Simulation summary

PET-OMAD-S (machine-learned potential) run on HfAu4 (space group I4/m) finished: lowest zone-center optical phonon frequency (negative if imaginary) = 75.93 cm^-1
mBJ run on Sr2PI (space group R-3m) finished: electron effective mass = 0.53 m0
PET-OMAD-S (machine-learned potential) run on WMo15 (space group Pm-3m) finished: polycrystalline longitudinal sound velocity = 5.938 km/s, transverse sound velocity v_t of the polycrystalline aggregate = 2.932 km/s, Debye temperature (elastic) = 394.2 K
HSE06 hybrid DFT run on BeZn3TeS3 (space group R3m) finished: median ħω of optical transitions = 6.906 eV